We ran evGW0 from r²SCAN on Ba(SCN)2 (C2/c) and found that its least direct gap by evGW0 is 6.92 eV.